Computed values

crystal & space group & case & method & remark & result \\
\hline
TiMoN & #119 & - & DFT (PBEsol) & - & lattice constant a 4.200 Å; lattice constant c 7.944 Å; density 7.479 g/cm³; mean distance to the nearest neighbour 2.059 Å; shortest distance between two atoms 2.054 Å \\
(11-20) AgGaSeTe surface & #156 & film thickness 5.8 Å & DFT-LDA & doubtful: it includes the strain energy of another functional's geometry & surface energy 0.12 J/m² \\
WMoNi$_{4}$ & #12 & - & DFT (PBEsol) & - & volume 12.0 Å³ per atom \\
MgZn$_{2}$O$_{3}$ & #12 & - & DFT (PBEsol) & - & lattice constant a 15.61 Å; lattice constant b 3.009 Å; lattice constant c 5.203 Å \\